DFT results

Q: What does DFT (r2SCAN) give for Er3Ni6Al2 [Im-3m]?
A: The formation energy is -0.59 eV per atom.

Task: estimate the DFT (r2SCAN) result for MoNi5Pt6 [Cmmm].
Answer: formation energy -0.17 eV per atom

Task: estimate the r2SCAN+U result for BaSrY4Cu2O10 [#26].
Answer: formation energy -3.06 eV per atom

Task: estimate the r2SCAN+rVV10 result for C10H10Na2O8S2 [#14].
Answer: formation energy -0.72 eV per atom

Q: What does DFT (r2SCAN) give for LaNiAuSn2 [#129]?
A: The formation energy is -0.67 eV per atom.

Q: What does r2SCAN+U give for RbCuGaF6 [C2]?
A: The formation energy is -2.64 eV per atom.

Task: estimate the DFT (r2SCAN) result for Yb5Co4Si14 [#14].
Answer: formation energy -0.53 eV per atom

Q: What does DFT (r2SCAN) give for AlPS4 [I-4]?
A: The formation energy is -0.68 eV per atom.

Task: estimate the DFT (r2SCAN) result for Ba3Al2GeSi [#44].
Answer: formation energy -0.52 eV per atom

Q: What does DFT (r2SCAN) give for SrAg2 [#191]?
A: The formation energy is -0.27 eV per atom.

Q: What does r2SCAN+rVV10 give for C4H9ClN2 [#15]?
A: The formation energy is -0.26 eV per atom.

Task: estimate the r2SCAN+U+rVV10 result for Mn3Sb2O4Br4 [#64].
Answer: formation energy -1.47 eV per atom

Q: What does r2SCAN+rVV10 give for Na2SrZnBi2 [#26]?
A: The formation energy is -0.61 eV per atom.

Q: What does DFT (r2SCAN) give for CaEu2IrO6 [#14]?
A: The formation energy is -2.52 eV per atom.

Task: estimate the DFT (r2SCAN) result for NiRh2Zn [#119].
Answer: formation energy -0.15 eV per atom

Q: What does DFT (r2SCAN) give for BaCaNi4Si2 [#187]?
A: The formation energy is -0.49 eV per atom.